Simulation summary

## MgCdHgSe3 (space group Cm)
PBEsol results
remark: without LO-TO splitting
ω_max(Γ): 276 1/cm

## tetragonal NbRhPtCu (space group I4̄m2, No. 119)
SevenNet-0 (machine-learned potential) results
ΔH_f: -0.45 eV/atom

## tetragonal CaCu₂In (space group P4/mmm, No. 123)
PBEsol results
frequency of the lowest Γ-point optical mode (negative values denote imaginary frequencies): 13.46 1/cm

## trigonal Zr₂S₂SeTe (space group P3m1, No. 156)
rVV10 results
volume: 25.9 Å³/atom

## monoclinic Ga₃PAsSb (space group Cm, No. 8)
LDA results
remark: doubtful: it includes the strain energy of another functional's geometry
ΔH_f: -0.25 eV/atom

## monoclinic Sr₂SnO₂SeS (space group Cm, No. 8), (100)-plane biaxial strain: -0.5%
HSE06 results
calculated lowest direct band-gap energy E_dir: 3.136 eV

## monoclinic NaAgF₂ (space group P2₁/m, No. 11), uniaxial strain ε = +1% along [100]
PBEsol results
strain energy E_s: 0.201 meV atom⁻¹
σ (uniaxial, tension positive): 0.472 GPa

## monoclinic Ga₂AlP₂As (space group Cm, No. 8), +1.6% strain along the [100] axis, no transverse cell relaxation
DD-PBE0 results
calculated band gap: 1.87 eV

## HfNF (space group R-3m)
optB88-vdW results
m_h* (harmonic average over directions): 1.366 m_0

## trigonal Ga₅AlSb₆ (space group P3m1, No. 156)
r2SCAN results
calculated band gap: 0.43 eV

## cubic PtSi₂ (space group Fm3̄m, No. 225)
HISS results
calculated band gap: 0.00 eV

## YZrSnC (space group P-6m2)
r2SCAN results
volume: 20.0 Å³/atom

## tetragonal titanium aluminide (space group P4/mmm, No. 123), lattice parameters set to MnAl values
HSE06 results
calculated band gap: 0.00 eV
lab value: unstrained TiAl (phase not stated): band gap = 0 eV (metallic, no gap)

## cubic IrPdCuGa (space group F4̄3m, No. 216)
PBEsol results
ΔH_f: -0.32 eV/atom

## cubic nickel disilicide (space group Fm3̄m, No. 225), (001)-plane biaxial strain: -1%
PBEsol results
intrinsic resistivity at 300 K: 10.9 μΩ cm
lab value: unstrained NiSi2 (Fm-3m): resistivity = 50 μΩ cm

## InNiSb (space group F-43m)
r2SCAN results
ΔH_f: -0.18 eV/atom